With MACE-MPA-0 (machine-learned potential), we obtain for NO2ScZr (Imma) a formation energy of -2.64 eV/atom. Calculations on Au2Co2HfTi3 (Cm) with DFT-r2SCAN yield a volume of 15.8 Å³/atom. With r2SCAN+D3(BJ), we obtain for C2H9N4O4As (Cc) a calculated band gap of 5.41 eV. With SOGGA, we obtain for SrPdAs (P-6m2) a lowest optical phonon at the zone centre (negative if imaginary) of 107.2 cm⁻¹. Calculations on Cr2Ru3Sn (P4/mmm) (on the lattice of Cr2Ru3Al) with DFT-PBEsol yield a net magnetic moment of 0.45 μB/atom. With MN15, we obtain for Ba2F2Li2STe (P4mm) a calculated band gap of 4.56 eV. With DFT-r2SCAN, we obtain for BiO4Sc7Se8 (I4mm) a formation energy of -2.23 eV/atom. Calculations on AlInMn2 (P4/mmm) with DFT-PBEsol yield a lowest optical phonon at the zone centre (negative if imaginary) of 148.4 cm⁻¹.